Relaxed structures from a DFT study of C on O's site in HfZrO4 (Pc)

They can include metastable forms and reference structures, such as a clean host or a free molecule. Learned potentials proposed many of the starting structures, and made any amorphous part.

A periodic cell (CHf24O95Zr24, charge +6), relaxed in HSE06:
144
Lattice="-5.2731 -10.1022 5.0861 -5.25 5.0511 -10.1482 5.2808 -5.0511 -10.1641" pbc="T T T"
Zr -0.108 -1.158 -17.728
O -1.418 -4.944 -16.471
O -1.374 0.168 -16.499
O -0.794 -2.244 -16.04
Hf 0.157 -3.895 -15.275
Hf -2.526 -6.258 -15.205
Hf -2.441 -1.16 -15.175
O -3.863 -5.238 -13.959
O -1.237 -4.863 -13.991
O -1.185 0.171 -13.98
O -3.854 -0.181 -13.751
O -4.549 -7.933 -13.42
O -1.94 -7.212 -13.399
O -4.549 -2.856 -13.385
O 0.674 -2.888 -13.443
O -1.919 -2.186 -13.401
Zr -2.738 -3.93 -12.802
Zr -2.776 -8.92 -12.676
Zr -5.412 -6.254 -12.69
Zr -0.158 -6.237 -12.722
Zr 2.468 -3.844 -12.746
Zr -0.107 -1.172 -12.735
Zr -2.744 1.304 -12.664
O 1.252 -5.263 -11.465
O -4.014 -10.291 -11.395
O -1.362 -9.913 -11.395
O -3.979 -5.176 -11.402
O -1.405 -4.821 -11.431
O 3.855 -4.82 -11.444
O -1.405 0.174 -11.425
O -3.335 -7.908 -10.871
O -5.962 -7.197 -10.856
O -0.681 -7.216 -10.885
O 1.921 -2.872 -10.905
O -0.666 -2.249 -10.897
O -3.497 2.034 -10.863
O -3.467 -2.59 -10.833
O -5.615 -2.164 -10.826
C -4.422 -1.761 -10.624
O -4.104 -0.558 -10.353
Hf -2.39 -6.252 -10.159
Hf 2.81 -6.184 -10.219
Hf 0.244 -3.949 -10.157
Hf -2.415 -11.185 -10.081
Hf -5.075 -8.902 -10.149
Hf 0.212 -8.88 -10.121
Hf -5.129 -4.197 -10.008
Hf -1.997 -1.157 -10.017
Hf -5.34 1.482 -9.898
O -3.821 -10.266 -8.869
O -1.146 -9.921 -8.859
O -3.819 -5.275 -8.857
O 1.459 -5.261 -8.874
O -1.188 -4.868 -8.897
O 4.053 -4.941 -8.886
O -6.459 -4.989 -8.797
O -6.312 0.005 -8.841
O -1.152 0.206 -8.816
O 3.625 -7.488 -8.639
O -4.505 -2.822 -8.491
O -7.182 -7.258 -8.371
O 0.73 -2.889 -8.365
O -7.148 -2.301 -8.403
O -1.909 -12.257 -8.336
O -4.557 -7.937 -8.348
O 0.794 -7.871 -8.323
O -1.878 -7.244 -8.342
O -1.865 -2.168 -8.287
O -4.371 2.133 -8.26
Zr -2.775 -8.911 -7.596
Zr -0.149 -6.221 -7.584
Zr -8.079 -3.896 -7.555
Zr -2.774 -3.872 -7.595
Zr 2.498 -3.874 -7.617
Zr -0.153 -11.292 -7.546
Zr 2.497 -8.877 -7.524
Zr -5.404 -6.327 -7.514
Zr -0.047 -1.226 -7.518
Zr -5.475 -1.348 -7.434
Zr -2.525 1.481 -7.25
O -3.992 -0.094 -6.587
O -1.431 -4.855 -6.372
O -4.055 -10.279 -6.317
O 1.208 -10.259 -6.317
O -1.431 -9.893 -6.303
O -9.339 -5.277 -6.322
O -4.058 -5.21 -6.326
O 1.241 -5.231 -6.26
O -6.705 -4.91 -6.297
O -1.332 0.123 -6.291
O -3.416 -7.847 -5.859
O -3.464 -2.781 -5.91
O 1.903 -2.82 -5.857
O -0.723 -12.277 -5.774
O 1.896 -7.895 -5.782
O -6.1 -7.329 -5.84
O -8.678 -2.869 -5.822
O -6.079 -2.258 -5.752
O -0.727 -2.218 -5.795
O -0.734 -7.195 -5.742
O -3.405 2.264 -5.639
Hf 0.142 -13.995 -5.067
Hf -2.468 -11.299 -5.067
Hf 0.132 -8.917 -5.058
Hf -7.78 -6.254 -5.067
Hf -2.51 -6.184 -5.137
Hf 0.202 -3.824 -5.072
Hf -2.471 -1.192 -5.101
Hf -5.041 -8.89 -5.047
Hf -5.114 -3.911 -5.026
O -1.271 -4.801 -3.9
O -3.886 -0.187 -3.913
O -3.836 -10.291 -3.784
O -1.223 -9.912 -3.767
O -9.124 -5.253 -3.787
O -3.844 -5.216 -3.792
O -6.499 -4.858 -3.795
O -1.221 0.227 -3.828
O -1.913 -12.295 -3.259
O -4.518 -7.89 -3.288
O -7.124 -7.186 -3.339
O -1.941 -7.223 -3.32
O -4.563 -2.869 -3.272
O 0.737 -2.819 -3.325
O -1.952 -2.17 -3.332
Zr -0.329 -6.204 -2.813
Zr -0.188 -1.137 -2.603
Zr -2.808 -8.939 -2.539
Zr -5.399 -6.178 -2.539
Zr -2.798 -3.82 -2.507
O -1.343 -4.976 -1.301
O -3.999 -10.247 -1.233
O -1.4 -9.87 -1.204
O -4.051 -5.231 -1.204
O -6.16 -7.403 -0.91
O -0.815 -2.157 -0.891
O -3.283 -7.846 -0.742
O -3.344 -2.865 -0.735
Hf -2.478 -11.286 0
Hf -5.056 -8.899 0.032
Hf -2.516 -6.162 0.097
O -3.84 -10.253 1.271
O -3.767 -5.171 1.323
O -4.551 -7.857 1.757

A periodic cell (CHf24O95Zr24, charge +4), relaxed in HSE06:
144
Lattice="-5.2731 -10.1022 5.0861 -5.25 5.0511 -10.1482 5.2808 -5.0511 -10.1641" pbc="T T T"
Zr -0.116 -1.172 -17.744
O -1.399 -4.912 -16.461
O -1.368 0.164 -16.504
O -0.745 -2.222 -16.01
Hf 0.16 -3.905 -15.269
Hf -2.482 -6.251 -15.215
Hf -2.435 -1.173 -15.199
O -3.833 -5.248 -13.959
O -1.221 -4.864 -13.968
O -1.171 0.179 -13.972
O -3.819 -0.16 -13.825
O -4.532 -2.888 -13.453
O -4.544 -7.935 -13.42
O -1.92 -7.232 -13.42
O 0.679 -2.889 -13.429
O -1.915 -2.188 -13.43
Zr -2.757 -3.895 -12.763
Zr -2.776 -8.927 -12.694
Zr -5.399 -6.239 -12.688
Zr -0.153 -6.244 -12.712
Zr 2.47 -3.849 -12.742
Zr -0.138 -1.189 -12.711
Zr -2.73 1.288 -12.69
O 1.249 -5.254 -11.46
O -4.006 -10.293 -11.401
O -1.361 -9.92 -11.414
O -3.991 -5.153 -11.401
O -1.414 -4.839 -11.417
O 3.859 -4.818 -11.441
O -1.469 0.131 -11.409
O -3.332 -7.904 -10.888
O -5.957 -7.211 -10.874
O -0.686 -7.223 -10.883
O 1.913 -2.862 -10.905
O -3.546 -2.546 -10.871
O -0.723 -2.274 -10.891
C -4.515 -1.481 -10.939
O -3.471 2.036 -10.883
O -5.763 -2.134 -10.745
Hf -5.069 -8.909 -10.152
Hf -2.406 -6.246 -10.152
Hf 2.82 -6.19 -10.207
Hf 0.23 -3.939 -10.157
Hf -2.424 -11.188 -10.091
Hf 0.216 -8.894 -10.143
Hf -5.098 -4.045 -10.044
Hf -2.131 -1.204 -9.988
O -4.182 -0.579 -9.911
Hf -5.296 1.418 -9.931
O -3.823 -10.267 -8.866
O -1.161 -9.919 -8.879
O -3.813 -5.258 -8.877
O 1.464 -5.258 -8.878
O -1.178 -4.88 -8.884
O 4.063 -4.911 -8.888
O -6.454 -4.934 -8.843
O -6.455 0.108 -8.799
O -1.19 0.188 -8.814
O 3.576 -7.417 -8.575
O -4.551 -7.92 -8.358
O -7.177 -7.237 -8.38
O 0.733 -2.886 -8.365
O -7.184 -2.246 -8.371
O -1.91 -12.262 -8.346
O 0.776 -7.894 -8.344
O -1.892 -7.245 -8.338
O -4.537 -2.917 -8.315
O -1.869 -2.192 -8.257
O -4.393 2.102 -8.252
Zr -0.153 -11.292 -7.573
Zr -2.789 -8.906 -7.588
Zr 2.496 -8.916 -7.585
Zr -5.403 -6.278 -7.567
Zr -0.14 -6.236 -7.587
Zr -8.064 -3.885 -7.575
Zr -2.776 -3.901 -7.572
Zr 2.5 -3.868 -7.615
Zr -5.472 -1.296 -7.535
Zr -0.06 -1.221 -7.532
Zr -2.531 1.459 -7.267
O -3.975 -0.122 -6.572
O -4.084 -10.281 -6.317
O 1.226 -10.281 -6.336
O -1.432 -9.915 -6.325
O -9.319 -5.267 -6.33
O -4.048 -5.244 -6.323
O 1.243 -5.234 -6.288
O -6.688 -4.905 -6.322
O -1.41 -4.881 -6.348
O -1.327 0.124 -6.285
O -6.086 -7.33 -5.871
O -0.715 -12.281 -5.78
O -3.401 -7.882 -5.821
O 1.913 -7.895 -5.822
O -0.73 -7.23 -5.761
O -8.64 -2.876 -5.804
O -3.374 -2.854 -5.81
O 1.922 -2.833 -5.841
O -6.013 -2.218 -5.787
O -0.695 -2.209 -5.775
O -3.39 2.245 -5.64
Hf 0.157 -13.989 -5.074
Hf -2.464 -11.296 -5.067
Hf 0.162 -8.934 -5.083
Hf -7.764 -6.259 -5.095
Hf -2.485 -6.211 -5.098
Hf 0.202 -3.85 -5.061
Hf -2.454 -1.203 -5.085
Hf -5.081 -8.909 -5.047
Hf -5.096 -3.892 -5.049
O -1.255 -4.8 -3.861
O -3.873 -0.188 -3.903
O -3.84 -10.291 -3.79
O -1.208 -9.919 -3.792
O -9.119 -5.268 -3.796
O -3.847 -5.225 -3.799
O -6.494 -4.865 -3.82
O -1.215 0.218 -3.821
O -7.138 -7.193 -3.352
O -1.912 -12.284 -3.259
O -4.549 -7.906 -3.287
O -1.96 -7.229 -3.28
O -4.565 -2.876 -3.264
O 0.734 -2.832 -3.303
O -1.944 -2.155 -3.288
Zr -0.236 -6.242 -2.749
Zr -5.401 -6.184 -2.559
Zr -0.173 -1.146 -2.59
Zr -2.796 -8.928 -2.546
Zr -2.778 -3.843 -2.523
O -1.344 -4.885 -1.258
O -3.998 -10.259 -1.24
O -1.387 -9.864 -1.23
O -4.038 -5.236 -1.236
O -6.155 -7.399 -0.913
O -0.762 -2.129 -0.83
O -3.315 -7.862 -0.731
O -3.336 -2.862 -0.731
Hf -2.456 -11.27 -0.016
Hf -5.057 -8.91 0.026
Hf -2.485 -6.171 0.039
O -3.833 -10.262 1.264
O -3.812 -5.211 1.286
O -4.57 -7.891 1.782

A periodic cell (CHf24O95Zr24, charge +3, net moment 1 μB), relaxed in HSE06:
144
Lattice="-5.2731 -10.1022 5.0861 -5.25 5.0511 -10.1482 5.2808 -5.0511 -10.1641" pbc="T T T"
Zr -0.138 -1.159 -17.742
O -1.41 -4.9 -16.468
O -1.384 0.181 -16.485
O -0.734 -2.202 -15.975
Hf 0.193 -3.881 -15.262
Hf -2.474 -6.243 -15.214
Hf -2.436 -1.179 -15.201
O -3.829 -5.254 -13.961
O -1.211 -4.864 -13.968
O -1.179 0.182 -13.954
O -3.824 -0.159 -13.843
O -4.531 -2.905 -13.473
O -4.548 -7.932 -13.415
O -1.916 -7.229 -13.414
O 0.686 -2.879 -13.416
O -1.919 -2.186 -13.422
Zr -2.759 -3.896 -12.763
Zr -2.776 -8.926 -12.687
Zr -5.398 -6.246 -12.682
Zr -0.151 -6.231 -12.701
Zr 2.476 -3.852 -12.714
Zr -0.15 -1.193 -12.687
Zr -2.718 1.277 -12.706
O -4.02 -10.286 -11.403
O -1.379 -9.906 -11.415
O -3.993 -5.168 -11.399
O 1.237 -5.244 -11.434
O -1.417 -4.83 -11.414
O 3.86 -4.835 -11.427
O -1.472 0.155 -11.39
C -4.518 -1.567 -11.072
O -3.338 -7.899 -10.879
O -5.96 -7.216 -10.862
O -0.689 -7.22 -10.871
O 1.91 -2.857 -10.885
O -3.531 -2.583 -10.917
O -3.425 2.052 -10.886
O -5.775 -2.189 -10.816
O -0.741 -2.233 -10.85
Hf 2.807 -6.2 -10.177
Hf -2.432 -11.254 -10.127
Hf -5.067 -8.919 -10.146
Hf 0.201 -8.908 -10.143
Hf -2.408 -6.243 -10.146
Hf 0.21 -3.91 -10.148
O -4.207 -0.595 -10.132
Hf -5.097 -4.049 -10.047
Hf -5.208 1.359 -9.985
Hf -2.191 -1.141 -9.937
O -3.828 -10.282 -8.875
O -1.177 -9.921 -8.88
O -3.816 -5.249 -8.868
O 1.443 -5.246 -8.871
O -1.19 -4.867 -8.884
O 4.055 -4.879 -8.883
O -6.448 -4.928 -8.834
O -6.433 0.132 -8.82
O -1.092 0.186 -8.804
O 3.439 -7.314 -8.456
O -7.172 -7.235 -8.369
O -4.519 -2.872 -8.35
O -7.182 -2.236 -8.372
O -1.924 -12.265 -8.327
O -4.555 -7.926 -8.35
O 0.728 -7.914 -8.33
O -1.906 -7.234 -8.329
O 0.725 -2.878 -8.348
O -4.509 2.15 -8.268
O -1.879 -2.167 -8.229
Zr -0.159 -11.29 -7.591
Zr -2.786 -8.927 -7.613
Zr 2.489 -8.906 -7.588
Zr -5.399 -6.279 -7.558
Zr -0.143 -6.231 -7.59
Zr -8.063 -3.88 -7.567
Zr -2.779 -3.88 -7.567
Zr 2.493 -3.868 -7.611
Zr -5.477 -1.278 -7.527
Zr -0.052 -1.207 -7.517
Zr -2.64 1.278 -7.485
O -4.031 -0.177 -6.456
O -1.41 -4.87 -6.36
O -4.071 -10.282 -6.319
O 1.219 -10.291 -6.341
O -1.428 -9.908 -6.327
O -9.314 -5.268 -6.317
O -4.051 -5.227 -6.326
O 1.237 -5.225 -6.29
O -6.684 -4.903 -6.314
O -1.352 0.161 -6.288
O -0.715 -12.283 -5.782
O -3.389 -7.879 -5.835
O 1.91 -7.9 -5.815
O -6.055 -7.308 -5.839
O -8.632 -2.878 -5.788
O -3.366 -2.854 -5.791
O 1.914 -2.822 -5.831
O -6.02 -2.226 -5.79
O -0.697 -2.185 -5.753
O -0.719 -7.208 -5.74
O -3.355 2.199 -5.707
Hf 0.162 -13.987 -5.071
Hf -2.452 -11.292 -5.063
Hf 0.162 -8.941 -5.096
Hf -7.746 -6.247 -5.066
Hf -2.5 -6.199 -5.117
Hf 0.196 -3.839 -5.063
Hf -2.458 -1.174 -5.071
Hf -5.053 -8.907 -5.049
Hf -5.096 -3.888 -5.034
O -1.276 -4.779 -3.883
O -3.86 -0.178 -3.852
O -3.804 -10.284 -3.785
O -1.193 -9.922 -3.79
O -9.12 -5.256 -3.792
O -3.853 -5.227 -3.799
O -6.493 -4.871 -3.81
O -1.205 0.215 -3.807
O -4.548 -7.909 -3.268
O -7.164 -7.2 -3.304
O -1.985 -7.237 -3.314
O -4.567 -2.869 -3.255
O 0.729 -2.843 -3.28
O -1.945 -2.144 -3.259
O -1.916 -12.28 -3.249
Zr -0.261 -6.267 -2.819
Zr -0.173 -1.151 -2.566
Zr -2.787 -8.927 -2.534
Zr -5.409 -6.207 -2.525
Zr -2.781 -3.845 -2.522
O -1.331 -4.907 -1.291
O -4.001 -10.247 -1.229
O -1.387 -9.882 -1.227
O -4.024 -5.222 -1.245
O -5.999 -7.262 -0.752
O -0.751 -2.146 -0.771
O -3.278 -7.871 -0.718
O -3.337 -2.864 -0.713
Hf -2.458 -11.264 -0.007
Hf -5.07 -8.893 0.037
Hf -2.472 -6.168 0.026
O -3.827 -10.269 1.28
O -3.811 -5.217 1.276
O -4.567 -7.908 1.821

A periodic cell (CHf24O95Zr24, charge +4), relaxed in HSE06:
144
Lattice="-5.2731 -10.1022 5.0861 -5.25 5.0511 -10.1482 5.2808 -5.0511 -10.1641" pbc="T T T"
Zr 0.059 -1.432 -17.494
O -1.366 0.151 -16.668
O -1.37 -4.825 -16.482
O -0.744 -2.229 -15.84
Hf -2.423 -6.2 -15.228
Hf 0.214 -3.942 -15.171
Hf -2.46 -1.163 -15.21
O -3.836 -0.192 -13.956
O -1.191 0.194 -14.04
O -3.816 -5.238 -13.904
O -1.19 -4.891 -13.939
O -4.862 -7.852 -13.354
O -2.011 -7.256 -13.434
O -4.558 -2.91 -13.393
O 0.76 -2.872 -13.429
O -1.923 -2.15 -13.416
Zr -2.706 -8.969 -12.66
Zr -0.157 -6.265 -12.659
Zr -0.137 -1.179 -12.728
Zr -2.766 1.18 -12.69
Zr 2.501 -3.874 -12.646
Zr -2.732 -3.819 -12.646
Zr -5.354 -5.909 -12.501
O -3.999 -10.207 -11.398
O -1.405 -9.931 -11.408
O 1.23 -5.252 -11.405
O -1.393 -4.87 -11.39
O -4.012 -0.194 -11.426
O -1.359 0.188 -11.448
O -3.998 -5.115 -11.315
O 3.884 -4.904 -11.274
O -3.378 -7.819 -10.971
O -0.724 -7.274 -10.892
O -5.99 -7.188 -10.893
O 1.952 -2.854 -10.865
O -3.329 -2.81 -10.857
O -0.686 -2.203 -10.914
O -3.335 2.172 -10.885
O -5.967 -2.158 -10.842
Hf 0.177 -8.954 -10.152
Hf -5.069 -8.855 -10.151
Hf 2.769 -6.368 -10.177
Hf -2.412 -1.16 -10.157
Hf -5.07 1.141 -10.183
Hf -2.437 -11.295 -10.123
Hf -2.422 -6.209 -10.12
Hf 0.21 -3.863 -10.146
Hf -5.045 -3.758 -10.032
O -3.831 -10.264 -8.893
O -1.184 -9.932 -8.885
O 1.554 -5.202 -8.879
O -6.435 -4.874 -8.87
O -1.117 -4.892 -8.859
O -3.824 -0.21 -8.884
O -6.476 0.227 -8.868
O -1.19 0.196 -8.886
O -3.775 -5.2 -8.836
O -4.527 -7.891 -8.381
O 0.801 -7.868 -8.413
O -1.887 -7.259 -8.368
O -7.155 -2.175 -8.356
O -1.888 -2.189 -8.36
O -4.519 2.132 -8.412
O -1.917 -12.3 -8.349
O -7.179 -7.231 -8.34
O 3.471 -7.074 -8.346
O -4.538 -2.847 -8.267
O 0.759 -2.829 -8.34
Zr -7.981 -3.878 -7.655
Zr -0.122 -11.288 -7.611
Zr -2.784 -8.918 -7.627
Zr 2.502 -8.882 -7.619
Zr -0.18 -6.292 -7.593
Zr -5.392 -6.222 -7.582
Zr -2.752 -3.851 -7.559
Zr -0.168 -1.162 -7.598
Zr -5.418 -1.139 -7.589
Zr -2.768 1.154 -7.634
Zr 2.255 -3.94 -7.429
O -4.01 -10.302 -6.359
O -1.391 -9.909 -6.357
O -9.233 -5.323 -6.422
O 1.256 -10.261 -6.331
O -4.046 -5.235 -6.309
O 1.159 -5.241 -6.295
O -6.665 -4.855 -6.322
O -1.427 -4.895 -6.31
O -4.013 -0.164 -6.316
O -1.415 0.194 -6.306
O -3.519 2.345 -5.967
O -0.713 -12.294 -5.809
O -3.369 -7.923 -5.825
O 1.894 -7.876 -5.825
O -0.741 -7.279 -5.815
O -5.992 -7.242 -5.789
O -8.603 -2.851 -5.816
O -3.356 -2.864 -5.763
O -5.989 -2.159 -5.778
O -0.736 -2.203 -5.805
O 1.87 -2.864 -5.742
Hf 0.298 -14.039 -5.351
Hf -2.485 -11.21 -5.18
Hf -5.088 -8.927 -5.088
Hf 0.187 -8.925 -5.062
Hf -7.717 -6.25 -5.07
Hf -2.483 -6.25 -5.064
Hf -5.104 -3.868 -5.067
Hf -2.459 -1.188 -5.052
Hf 0.092 -3.878 -5.007
O -3.812 -10.318 -3.818
O -1.232 -9.983 -3.805
O -3.865 -5.261 -3.798
O -9.215 -5.118 -3.844
O -6.491 -4.883 -3.789
O -1.234 -4.903 -3.787
O -3.825 -0.177 -3.782
O -1.201 0.164 -3.741
C -0.793 -13.307 -3.523
O -4.582 -7.943 -3.277
O -1.931 -7.259 -3.27
O -7.229 -7.212 -3.255
O -4.597 -2.885 -3.25
O 0.692 -2.898 -3.254
O -1.939 -2.221 -3.274
O -1.732 -12.467 -3.209
Zr -2.815 -3.919 -2.554
Zr -2.841 -8.896 -2.527
Zr -5.435 -6.262 -2.524
Zr -0.159 -6.254 -2.516
Zr -0.179 -1.256 -2.54
O -4.047 -10.292 -1.26
O -1.429 -4.881 -1.267
O -1.417 -9.844 -1.232
O -4.071 -5.251 -1.248
O -3.377 -2.9 -0.75
O -3.387 -7.899 -0.713
O -6.032 -7.27 -0.708
O -0.747 -2.232 -0.747
Hf -2.462 -11.265 0.046
Hf -5.097 -8.939 0.036
Hf -2.471 -6.217 0.01
O -3.828 -10.269 1.248
O -3.834 -5.217 1.296
O -4.563 -7.948 1.865

A periodic cell (CHf24O95Zr24, charge +2), relaxed in HSE06:
144
Lattice="-5.2731 -10.1022 5.0861 -5.25 5.0511 -10.1482 5.2808 -5.0511 -10.1641" pbc="T T T"
Zr -0.044 -1.335 -17.59
O -1.373 -4.846 -16.497
O -1.398 0.061 -16.427
O -0.71 -2.262 -15.9
Hf -2.423 -6.2 -15.238
Hf 0.225 -3.932 -15.196
Hf -2.461 -1.198 -15.164
O -3.831 -5.253 -13.94
O -1.187 -4.895 -13.949
O -3.822 -0.179 -13.929
O -1.178 0.18 -13.931
O -4.843 -8.002 -13.351
O -2.022 -7.249 -13.418
O -4.536 -2.878 -13.428
O 0.747 -2.874 -13.434
O -1.901 -2.191 -13.387
Zr -2.786 -8.959 -12.672
Zr -0.163 -6.251 -12.663
Zr -2.756 -3.863 -12.655
Zr 2.497 -3.858 -12.67
Zr -0.127 -1.194 -12.677
Zr -2.762 1.185 -12.664
Zr -5.387 -6.079 -12.605
O -4.029 -10.252 -11.387
O -1.427 -9.918 -11.429
O -4.04 -5.19 -11.375
O 1.217 -5.241 -11.4
O -1.412 -4.878 -11.396
O -4.027 -0.19 -11.404
O -1.386 0.184 -11.396
O 3.865 -4.881 -11.305
O -6.051 -7.279 -10.953
O -3.382 -7.865 -10.915
O -0.723 -7.263 -10.891
O -3.334 -2.842 -10.867
O 1.93 -2.821 -10.926
O -5.971 -2.182 -10.864
O -0.689 -2.195 -10.865
O -3.344 2.185 -10.856
Hf 0.177 -8.936 -10.165
Hf 2.755 -6.304 -10.195
Hf -5.072 1.162 -10.158
Hf -2.443 -11.289 -10.136
Hf -5.099 -8.91 -10.137
Hf -2.429 -6.229 -10.124
Hf -5.053 -3.817 -10.09
Hf 0.242 -3.844 -10.104
Hf -2.427 -1.175 -10.137
O -3.823 -10.268 -8.883
O -1.184 -9.909 -8.903
O -3.783 -5.203 -8.864
O 1.598 -5.146 -8.87
O -6.436 -4.875 -8.878
O -1.115 -4.886 -8.866
O -3.823 -0.195 -8.875
O -6.471 0.225 -8.871
O -1.182 0.185 -8.866
O -1.91 -12.288 -8.369
O -4.544 -7.887 -8.378
O 0.793 -7.852 -8.414
O 3.429 -7.051 -8.359
O -7.162 -2.169 -8.354
O -7.179 -7.228 -8.333
O -1.886 -7.235 -8.349
O -4.545 -2.857 -8.307
O 0.758 -2.821 -8.328
O -1.905 -2.186 -8.339
O -4.552 2.131 -8.333
Zr -0.127 -11.261 -7.648
Zr -2.789 -8.895 -7.627
Zr 2.503 -8.878 -7.623
Zr -5.402 -6.228 -7.578
Zr -0.124 -6.232 -7.584
Zr -8.006 -3.869 -7.635
Zr -2.762 -3.856 -7.576
Zr -5.411 -1.156 -7.598
Zr -0.144 -1.181 -7.597
Zr -2.762 1.162 -7.606
Zr 2.473 -3.858 -7.423
O 1.255 -10.248 -6.361
O -1.393 -9.874 -6.365
O -9.256 -5.277 -6.385
O -4.028 -10.269 -6.346
O -4.042 -5.228 -6.324
O 1.201 -5.235 -6.289
O -6.666 -4.853 -6.329
O -1.413 -4.874 -6.321
O -4.013 -0.193 -6.318
O -1.406 0.195 -6.298
O -0.706 -12.241 -5.897
O -3.403 2.245 -5.857
O -3.368 -7.898 -5.819
O 1.91 -7.894 -5.835
O -5.997 -7.24 -5.787
O -0.718 -7.249 -5.809
O -3.349 -2.866 -5.767
O -8.579 -2.828 -5.813
O -5.975 -2.166 -5.779
O -0.724 -2.197 -5.79
O 1.885 -2.843 -5.713
Hf 0.237 -13.928 -5.278
Hf -2.451 -11.225 -5.164
Hf -5.09 -8.921 -5.067
Hf 0.184 -8.919 -5.079
Hf -7.738 -6.219 -5.064
Hf -2.464 -6.235 -5.072
Hf -5.101 -3.868 -5.067
Hf 0.143 -3.876 -5.033
Hf -2.447 -1.188 -5.048
O -3.797 -10.293 -3.814
O -1.212 -9.95 -3.811
O -9.211 -5.205 -3.819
O -3.857 -5.246 -3.808
O -6.505 -4.872 -3.802
O -1.217 -4.887 -3.794
O -3.821 -0.185 -3.778
O -1.188 0.172 -3.75
C -0.936 -13.606 -3.472
O -1.797 -12.431 -3.454
O -4.574 -7.928 -3.264
O -7.225 -7.219 -3.252
O -1.926 -7.244 -3.274
O -4.6 -2.881 -3.251
O -1.94 -2.2 -3.253
O 0.693 -2.885 -3.235
Zr -2.806 -3.9 -2.555
Zr -2.814 -8.901 -2.529
Zr -5.444 -6.243 -2.532
Zr -0.154 -6.243 -2.522
Zr -0.16 -1.224 -2.515
O -4.044 -10.283 -1.255
O -1.409 -9.909 -1.263
O -4.068 -5.237 -1.259
O -1.427 -4.873 -1.263
O -3.374 -2.872 -0.756
O -3.363 -7.905 -0.715
O -5.996 -7.24 -0.712
O -0.741 -2.207 -0.716
Hf -2.461 -11.257 0.039
Hf -5.097 -8.928 0.028
Hf -2.464 -6.221 0.005
O -3.829 -10.264 1.259
O -3.825 -5.194 1.273
O -4.55 -7.918 1.831
